DFT results

Pb2Nb2O3(SeO3)4 (C2/c) was studied in r²SCAN, where its energy required to separate the solid into free neutral atoms equals 4.66 eV atom⁻¹.
Within RPA, Mg2Pb (Fm-3m, cubic) (on the r2SCAN structure) is found to have an energy required to separate the solid into free neutral atoms of 2.09 eV atom⁻¹.
K4Nb6O17 (Pna2_1, orthorhombic) was studied in r2SCAN+rVV10, where its energy required to separate the solid into free neutral atoms equals 6.27 eV atom⁻¹.
Experimentally, YCl3 (C2/m) has a cohesive energy of 4.64 eV per atom (heats of formation). YCl3 (C2/m, monoclinic) (on the r2SCAN+rVV10 structure) was studied in AFQMC, where its energy required to separate the solid into free neutral atoms equals 4.74 eV atom⁻¹.